Calculated properties

ordered Al₀.₅In₁.₅NAs (P3m1) by PBE+D3(BJ) (remark: doubtful: it includes the strain energy of another functional's geometry) → alloy formation enthalpy from the P3m1 parent compounds Al₂NAs and In₂NAs 96.40 meV atom⁻¹